Computed values

Q: What does MACE-MPA-0 (machine-learned potential) give for the (110) surface of HfZr5Ru4 (P4/mmm) (9.1 Å film)?
A: The surface energy is 1.7 J/m².

Task: estimate the hybrid DFT (HSE06) result for titanium indium oxide (Ti3InO) (Cmcm).
Answer: density of states within about 0.4 eV of the Fermi level 0.404 states/eV per atom

Q: What does MGGAC give for the (11-20) face of AuInBi intermetallic (P63mc) (film thickness 9.0 Å)?
A: The work function is 3.9 eV.

Q: What does r²SCAN+SOC give for a neutral Au antisite on the Pd site in ScPdAuZn intermetallic (F-43m) (pure-element reservoirs, 32-atom supercell)?
A: The formation energy is 0.3 eV.

Q: What does hybrid DFT (HSE06) give for strontium lead titanium oxide (SrPbTi6O14) (Pm)?
A: The onset of strong absorption (10 per μm) is 4.458 eV, the reflectance at 589 nm is 15.82 %, the refractive index at 589 nm is 2.321, the extinction coefficient at 589 nm is 0.000, the refractive index at 193 nm is 2.073 and the extinction coefficient at 193 nm is 1.354.

Q: What does AM05 give for Sr12Cd8GeP15 (Cm)?
A: The computed gap between filled and empty levels is 0.000 eV.

Task: estimate the r²SCAN+D4+SOC result for Bi substituting for Cu (site 2 of 2) in Cu3SbSe4 (I-42m) (1 in 24) (remark: doubtful: it includes the strain energy of another functional's geometry).
Answer: substitution energy 1.5 eV

Task: estimate the HSE06+D3 result for a 2D form of Sb2STe2 (Pm) (1L nanosheet) (remark: doubtful).
Answer: electron affinity 4.4 eV

Q: What does HISS give for the (010) face of Sr2Bi2O2S3 (C2/m) (film thickness 5.9 Å) (remark: doubtful)?
A: The ionization potential is 4.0 eV.

Q: What does PET-OMat-S (machine-learned potential) give for Mg2Y2Rh4SnSi3 (Cm)?
A: The shear modulus (Hill average) is 53.41 GPa, the Young's modulus (Hill average) is 137.0 GPa, the highest zone-centre vibration of the computed cell is 358.8 cm⁻¹, the energy of mixing from MgYRh2Sn2 and MgYRh2Si2 in the P-3m1 structure is 4.676 meV/atom, the Poisson's ratio (Hill average) is 0.283 and the longitudinal speed of sound in a polycrystal is 5.195 km/s.

Q: What does DFT (r2SCAN) give for a neutral C interstitial in AgSn2 intermetallic (I4/mmm) (27-atom supercell)?
A: The density of states within about 0.4 eV of the Fermi level is 0.382 states/eV per atom.

Task: estimate the r²SCAN+D3(BJ) result for a Si substitutional on Ga in indium gallium aluminum phosphide (In3GaAl4P8) (P3m1) (1 in every 4 substituted) (remark: doubtful: the moment doesn't fit the electron count, so bands are partly filled on this k-mesh).
Answer: computed widest gap near the Fermi level 0.549 eV and computed gap between filled and empty levels 0.000 eV

Q: What does hybrid DFT (HSE06) give for ordered Al0.5Ga0.5B2 (Immm)?
A: The computed band gap is 0.0 eV.

Task: estimate the BEEF-vdW result for tantalum rhodium silicide (TaRhSi) (Pnma).
Answer: density of states within about 0.4 eV of the Fermi level 0.348 states/eV per atom

Task: estimate the DFT-PBEsol result for the (110) face of strontium lanthanum cobalt hydride (SrLaCoH6) (F-43m) (film thickness 10.3 Å).
Answer: distance between the film's outermost nuclei 9.637 Å and shortest distance between two atoms 1.590 Å

Task: estimate the DFT-PBEsol result for a F substitutional on O in ferric vanadate (I-4m2) (1 in every 16 substituted).
Answer: lattice constant a 5.804 Å, lattice constant c 8.164 Å, mean distance from the doped site to its 2 nearest neighbours 1.923 Å and change in volume per atom 1.349 %